Computed values

* amorphous In-Ga-Zn oxide (In:Ga:Zn = 2:3:1), O atom (bonded to 2 In and 2 Ga; 2.84 Å from the defect) at interstitial H (charge +1; as a hydroxyl; nearest metals Ga at 2.4 Å, Ga at 2.5 Å, In at 2.7 Å, Ga at 2.9 Å and Ga at 3.0 Å): DFT-r2SCAN (remark: not checked against measurements; a learned potential made the glass; without the cell's charged background, about 0.2 eV higher per unit of positive charge; with the core hole its sign may differ) O 1s XPS binding energy shift (initial-state approximation) referenced to the mean of all O sites in the defect-free film 0.70 eV, O 1s binding energy shift without final-state effects, relative to the same atom in the absence of the defect 0.01 eV
* amorphous indium-gallium oxide (2:1 In:Ga), O atom (bonded to 3 In and 1 Ga; 3.31 Å from the defect) at an O vacancy (charge +2; the missing O was bonded to 2 In and 1 Ga; nearest metals In at 2.2 Å, In at 2.2 Å, Ga at 2.9 Å, In at 3.1 Å and Ga at 3.2 Å): DFT-r2SCAN (remark: not checked against measurements; a learned potential made the glass; without the cell's charged background, about 0.2 eV higher per unit of positive charge; with the core hole its sign may differ) O 1s XPS binding energy shift (initial-state approximation) referenced to the mean of all O sites in the defect-free film 0.17 eV, O 1s binding energy shift without final-state effects, relative to the same atom in the absence of the defect 0.11 eV